DFT results

crystal  symmetry  system  functional  atomic volume [Å^3/atom]
In3GaTe2Se2  F222  -2% uniaxial strain along [001]  DFT (r2SCAN)  30
ordered Mg0.25Cd0.75Se  Amm2, no. 38  -  MACE-MPA-0+D3(BJ) (machine-learned potential)  28